trigonal HfSnS4 (space group P-3m1, No. 164) was studied in revTPSS, where its theoretical band-gap energy equals 0.9 eV.
rhombohedral InGaNAs (space group R3m, No. 160) (+2% biaxial strain in the (11-20) plane) was studied in revPBE, where its density of states within about 0.2 eV of the Fermi energy equals 0.302 states/eV per atom and its average in-plane stress (tensile positive) equals 1.618 GPa.
monoclinic Bi4AsO4I (space group C2/m, No. 12) (+2.25% uniaxial strain along [100]) was studied in GGA-PBEsol, where its lattice parameter a equals 13.17 Å, its b-axis length equals 3.882 Å, its c equals 8.078 Å, its density equals 9.231 g/cm³, its mean nearest-neighbor separation equals 2.460 Å and its min. O–1NN distance equals 2.236 Å.
rhombohedral Y2SbBi (space group R-3m, No. 166) was studied in GGA-PBEsol, where its density of states within about 0.2 eV of the Fermi energy equals 0.160 states/eV per atom and its mean Fermi velocity ⟨v_F⟩ equals 7.340 10⁵ m/s.
orthorhombic Al3B5P8 (space group Pmm2, No. 25) was studied in HSE, where its theoretical band-gap energy equals 1.2 eV.
hexagonal LuFe6Ge3Si3 (space group P-6m2, No. 187) (spins alternating (0001) planes) was studied in GGA-PBE, where its net spin moment equals 0.0 μ_B/atom.
CaCu5-type LaCu5 (space group P6/mmm) was studied in GGA-PBEsol, where its volume equals 15 Å^3/atom.
Within GGA-PBE, cubic KMoTl2F6 (space group Fm-3m, No. 225) is found to have an electron band mass of 0.53 m0.
Within MACE-MPA-0+D3(BJ) (machine-learned potential), rhombohedral ScAl3O6 (space group R3, No. 146) is found to have a volume of 9 Å^3/atom.
Within r²SCAN, In2GaSb3 (space group Imm2) is found to have a volume of 33 Å^3/atom.
Within GFN1-xTB (tight binding), orthorhombic ordered Mo0.75W0.25Se2 (space group Pmm2, No. 25) (+1.5% biaxial strain in the (010) plane, other dimensions held) is found to have an electron band mass of 0.99 m0.
trigonal MgCd2ZnO4 (space group P3m1, No. 156) was studied in GGA-PBE, where its lattice parameter a equals 3.438 Å, its c equals 11.37 Å, its density equals 5.399 g/cm³ and its mean nearest-neighbor separation equals 2.047 Å.
rhombohedral WCuAl10 (space group R-3, No. 148) was studied in GGA-PBEsol, where its volume equals 15 Å^3/atom.
tetragonal ordered Sc0.5In0.5N (space group P4/mmm, No. 123) (+1% uniaxial strain along [110]) was studied in PET-MAD-S 1.6 (machine-learned potential), where its strain energy equals 0.934 meV atom⁻¹ and its uniaxial stress (+ tensile, − compressive) equals 2.497 GPa.
Within Tersoff (force field), orthorhombic ordered Si0.5Ge0.5 (space group Pmma, No. 51) (at 3 GPa) is found to have a volume of 21 Å^3/atom.
Within GGA-PBE, monoclinic Ga2AlBSb4 (space group Pm, No. 6) is found to have a volume of 27 Å^3/atom.
Within GGA-PBEsol, trigonal HgMg3S2Se2 (space group P3m1, No. 156) is found to have a θ_D from the mean sound velocity of 223.9 K.
Within HSE06@PBE, calcite (calcium carbonate) (+1.6% biaxial strain in the (0001) plane, other dimensions held) is found to have a theoretical band-gap energy of 7.2 eV.
Within MACE-MPA-0 (machine-learned potential), rhombohedral SrAl2HfO6 (space group R32, No. 155) is found to have a formation enthalpy of -3.1 eV atom⁻¹.
Within LDA, cubic Mg3Ru2 (space group P4_132, No. 213) (remark: doubtful: it includes the strain energy of another functional's geometry) is found to have a formation enthalpy of -0.1 eV atom⁻¹.
Within PBE+D3(BJ), HfZrSnS6 (space group P3m1) (+2% biaxial strain in the (0001) plane) is found to have a m_h* (harmonic average over directions) of 0.650 m0, a strain energy of 8.058 meV atom⁻¹ and an average in-plane stress (tensile positive) of 2.961 GPa.
Within GGA-PBEsol, cubic zirconium disulfide (space group Fd-3m, No. 227) is found to have a volume of 23 Å^3/atom.
cubic BaSrTiZrO6 (space group F-43m, No. 216) was studied in optB88-vdW, where its theoretical band-gap energy equals 2.4 eV.
LuTiO2S (space group P4/mmm) was studied in MACE-MPA-0 (machine-learned potential), where its lowest optical phonon frequency at Γ (imaginary shown as negative) equals -206.3 1/cm.
VMoSi4 (space group C2/m) was studied in SCAN, where its density of states within about 0.2 eV of the Fermi energy equals 0.343 states/eV per atom.
Hg2Zn2SeTe3 (space group Pm) (-1% biaxial strain in the (001) plane) was studied in GGA-PBE, where its volume equals 31 Å^3/atom.
CuAu-ordered GaSb0.5As0.5 (+0.5% biaxial strain in the (001) plane) was studied in r2SCAN+SOC, where its strain energy equals 0.434 meV atom⁻¹ and its average in-plane stress (tensile positive) equals 0.522 GPa.
trigonal Co3Ni4Ge4 (space group P3m1, No. 156) (+1% biaxial strain in the (11-20) plane, other dimensions held) was studied in GGA-PBEsol, where its mean nearest-neighbor separation equals 2.352 Å, its min. Co–1NN distance equals 2.272 Å and its largest Co–ligand distance in the first coordination shell equals 2.620 Å.
rhombohedral AlCu (space group R-3m, No. 166) (+2.4% uniaxial strain along [0001], other dimensions held) was studied in rVV10, where its density of states within about 0.2 eV of the Fermi energy equals 0.310 states/eV per atom, its mean Fermi velocity ⟨v_F⟩ equals 9.682 10⁵ m/s and its strain energy equals 5.578 meV atom⁻¹.
Within GGA-PBE, orthorhombic V3CP (space group Cmcm, No. 63) is found to have a lattice parameter a of 3.121 Å, a b-axis length of 9.677 Å and a c of 7.523 Å.
hexagonal Sc6CoTe2 (space group P-62m, No. 189) was studied in LDA, where its density of states within about 0.2 eV of the Fermi energy equals 1.259 states/eV per atom.
Within GGA-PBE, tetragonal LiNi2InF8 (space group I422, No. 97) is found to have a lattice parameter a of 5.196 Å, a c of 10.18 Å, a density of 4.726 g/cm³ and a mean nearest-neighbor separation of 2.011 Å.